DFT results

In6P3Sb2As (C2/m) | r²SCAN | formation energy: -0.08 eV/atom
Hg3PI3 (Pm) | PBEsol | mean electron effective mass: 0.10 m_e
VAl2W3 (P4/mmm) | rev-vdW-DF2 | volume: 15.0 Å³/atom
Ir2PdLi3 (Cmmm) | RPA@r2SCAN | formation energy: 0.03 eV/atom
Pd2AlSn3 (Pn-3m) | PET-OMat-S (machine-learned potential) | volume: 21.9 Å³/atom
LaInSe2 (P2_1/m) | PBEsol (remark: without LO-TO splitting) | highest zone-center phonon frequency: 189 cm-1
Ba2AuP (Fm-3m) | HSE06 | computed smallest direct gap: 1.325 eV
Mn3GaN (P-4m2), on the lattice of Mn3AgN | HSE06 | density of states within about 0.4 eV of the Fermi level: 0.321 states/eV per atom | largest spin moment on one atom: 3.945 μB; vs expt.: unstrained Mn3GaN (cubic, Pm-3m): ordered moment 2.34 μB (for Mn, 4.2 K)
PtPd2Cd (P4/mmm) | LDA | lowest optical phonon at the zone centre (negative if imaginary): 123.7 cm⁻¹
HfRu2Si2 (I4/mmm) | PBEsol (remark: without LO-TO splitting) | highest zone-center phonon frequency: 520 cm-1
SrAl2GaGe (Imm2) | PBEsol | bulk modulus: 57 GPa
BaSrAuAg (F-43m) | PET-OMat-S (machine-learned potential) | volume: 31.9 Å³/atom
NiAs-type magnesium selenide | HSE06 | computed smallest direct gap: 3.376 eV; vs expt.: MgSe (zincblende, F-43m): band gap 4.0 eV
Zn6SSe5 (P3m1) | WC | computed smallest direct gap: 1.210 eV
Sr2AuN (R-3m) | PBEsol | bulk modulus: 49 GPa
LiSiNO (Pmmn) | BLYP | formation energy: -1.65 eV/atom
ordered AlP0.8As0.2 (I-4) | RS-DDH | computed smallest direct gap: 2.633 eV
Ga2Al3P3As2 (Imm2) | r²SCAN | formation energy: -0.61 eV/atom
ZrTi3N2 (Imma) | MS-PBEl | density of states within about 0.4 eV of the Fermi level: 0.506 states/eV per atom
InAlPAs (Pmm2), ε_[001] = +0.75%, uniaxial | r²SCAN | lowest optical phonon at the zone centre (negative if imaginary): 50.27 cm⁻¹
ordered Mg0.25Cd0.75Te (P3m1), +2% uniaxial deformation along [1-100], cell otherwise fixed | HSE06 (remark: without LO-TO splitting) | highest zone-center phonon frequency: 252 cm-1
cadmium metavanadate (CdV2O6) (Amm2) | r²SCAN | lowest optical phonon at the zone centre (negative if imaginary): 41.51 cm⁻¹
TaAlSeCl4 (C2) | r²SCAN | computed smallest direct gap: 1.065 eV
Rb2NaRhI4Br2 (C2/m) | r2SCAN+D3(BJ) | volume: 36.2 Å³/atom